Ga2Hf (I41/amd), neutral hafnium vacancy, Hf-rich by r2SCAN → unrelaxed formation energy 2.53 eV